{"compound": "Ba2TiSnO6", "space_group": "No. 225", "method": "an independent-particle absorption spectrum (r2SCAN, shifted to G0W0's gap)", "birefringence at 230 nm": 0.000, "refractive index at 230 nm": 3.34, "calculated height of the onset of absorption above the band gap [eV]": 0.11}
{"compound": "MgTeCl6", "space_group": "No. 146", "method": "an independent-particle absorption spectrum (r2SCAN+rVV10, shifted to G0W0's gap)", "birefringence at 230 nm": 2.645, "calculated height of the onset of absorption above the band gap [eV]": 0.06}
{"compound": "Cs2MgI2Cl2", "space_group": "No. 139", "method": "an independent-particle absorption spectrum (r2SCAN+rVV10, shifted to G0W0's gap)", "birefringence at 230 nm": 0.067, "refractive index at 230 nm": 1.90, "calculated height of the onset of absorption above the band gap [eV]": 0.23}